DFT results

DFT-PBEsol run on tetragonal intermetallic Sr2Cu4GaSn3 [No. 115], neutral Ga_Sn center (4-fold site), supercell of 30 atoms finished: density of states within about 0.4 eV of the Fermi level = 0.425 states/eV per atom
hybrid DFT (HSE06) run on tetragonal intermetallic Y5InAl4 [No. 123], neutral V_Al center (site 1 of 2), supercell of 40 atoms finished: density of states within about 0.4 eV of the Fermi level = 0.366 states/eV per atom
OFR2 run on orthorhombic tantalum tungsten selenide TaWSe4 [No. 51], neutral V_Se center (next to 2 Ta and 1 W), supercell of 24 atoms (remark: doubtful: the average over energy may be far from the value at the Fermi level itself, and can even change the other way) finished: density of states within about 0.4 eV of the Fermi level = 0.342 states/eV per atom
DFT (r2SCAN) run on monoclinic In4HgSeTe2 [No. 10], neutral V_In center (next to 1 Hg, 2 Se and 3 Te), supercell of 32 atoms finished: density of states within about 0.4 eV of the Fermi level = 0.350 states/eV per atom
rev-vdW-DF2 run on VRhMn2Se8 [P-1] finished: density of states within about 0.4 eV of the Fermi level = 0.581 states/eV per atom, spin polarisation near the Fermi level = 23.88 %, largest spin moment on one atom = 2.864 μB
vdW-DF2 run on monoclinic intermetallic VIr8Ni2 [No. 12] finished: density of states within about 0.4 eV of the Fermi level = 1.008 states/eV per atom
DFT (LDA) run on triclinic intermetallic Sr2Ca3Pd2 [No. 2] finished: density of states within about 0.4 eV of the Fermi level = 0.531 states/eV per atom
hybrid DFT (HSE06) run on orthorhombic intermetallic W4Re3MoSn4 [No. 38] finished: density of states within about 0.4 eV of the Fermi level = 0.307 states/eV per atom